With DFT-r2SCAN, we obtain for orthorhombic Ca3MoN4 [Pmn21] (at T = 300 K) a cutoff frequency for 50% of the phonon heat transport in 100 nm grains of 90 cm-1 and a cutoff frequency for 90% of the phonon heat transport in 100 nm grains of 195 cm-1. Calculations on rhombohedral BiFe2O6Y [R3] with r2SCAN+U and HSE06 (remark: signs depend on the cell's orientation) yield a piezoelectric stress constant (e11) of 0.46 C/m², a piezoelectric stress constant (e14) of -0.19 C/m², a piezoelectric stress constant (e15) of 1.14 C/m², a piezoelectric stress constant (e22) of 0.25 C/m², a piezoelectric stress constant (e31) of 1.40 C/m² and a piezoelectric stress constant (e33) of 2.79 C/m².